Simulation summary

We ran HSE06 on CsSrP (P4/nmm) and found that its assured density-of-states mass of the holes in HSE06 is 2.18 mₑ.
When Ga2Se5 (C2/m) is calculated with HSE06, the assured density-of-states mass of the holes in HSE06 is 1.40 mₑ and the mean hole mass within the layers in HSE06 is 0.398 mₑ.